Computed values

Formula & Space group & System & Theory & Remark & Total spin magnetic moment of the cell [μB] & Highest spin moment of any atom [μB] \\
\hline
TaNbO$_5$ & P2$_1$/m & neutral native niobium interstitial, 28-site supercell & DFT-r2SCAN & doubtful: the moment doesn't fit the electron count, so bands are partly filled on this k-mesh & 0.888 & 0.385 \\
InAl$_2$N$_3$ & Cmc2$_1$ & carbon substituting for nitrogen (3-fold site), with 5.56% carbon & RPBE & - & 1 & 0.520 \\
ilmenite-type zinc metatitanate & R-3 & neutral titanium-site vacancy, 40-site supercell & DFT-PBE & - & 3.999 & 0.454 \\
galena (lead sulfide) & Fm-3m & neutral sulfur-on-lead antisite defect, 32-site supercell & DFT-PBE & - & 2 & 0.419 \\